Computed values

monoclinic ZrO<sub>2</sub> in P2<sub>1</sub>/c, complex formed by substitutional Ta on the Zr site and substitutional Sr on the Zr site, charge -2, spin 1/2, about C1 symmetry, nucleus: Sr with 7 O at 2.29 to 2.48 Å, part of the defect, 3.36 Å from the atom with the most spin | r2SCAN on HSE06 geometries | nuclear quadrupole coupling constant of ⁸⁷Sr: 42.9 MHz | spin density integrated over the atom's Voronoi cell: 0.000 electrons
m-HfO<sub>2</sub>, complex formed by substitutional Zr on the Hf site and substitutional Sr on the Hf site, charge -1, spin 1/2, about C1 symmetry, nucleus: Sr with 7 O at 2.28 to 2.48 Å, part of the defect, 2.37 Å from the atom with the most spin | r2SCAN on HSE06 geometries | nuclear quadrupole coupling constant of ⁸⁷Sr: 77.9 MHz | spin density integrated over the atom's Voronoi cell: 0.018 electrons
tetragonal SrTiO<sub>3</sub> in I4/mcm, complex formed by a H interstitial defect and substitutional Al on the Ti site, charge +1, spin 1/2, about C1 symmetry, nucleus: Sr with 1 H at 2.44 Å and 11 O at 2.54 to 2.87 Å, 2.85 Å from the atom with the most spin | r2SCAN on HSE06 geometries (remark: some of the distortion may be the host's own; the sign means little, as η is near 1) | nuclear quadrupole coupling constant of ⁸⁷Sr: 13.5 MHz